DFT results

formula	space group	system	functional	surface energy σ [J/m2]
SrIn2P2(11-20)	R-3m, no. 166	4.1 Å film	DFT (PBEsol)	0.66